Computed values

compound, system, functional, remark, "Fermi level depth below the valence band maximum (undoped host, rigid-band approximation, same hole concentration) [eV]", DOS(EF) of the pristine host under equivalent rigid-band hole doping [per eV per cm³]
heavily doped AlP (F-43m) with 3.12% substitution of Al by Mg ([Mg] = 7.6×10²⁰ cm⁻³), "periodic dopants in the neutral charge state, lattice vectors of the r2SCAN-relaxed undoped host, spin-orbit effects omitted", LAK on r2SCAN geometries, not checked against measurements, 0.129, 8.6e+21